| Compound | Theory | Remark | Zone-center transverse-optic mode frequency ωTO [cm⁻¹] |
|---|---|---|---|
| kyawthuite (BiSbO4) | HSEsol | the highest polar mode's | 733 |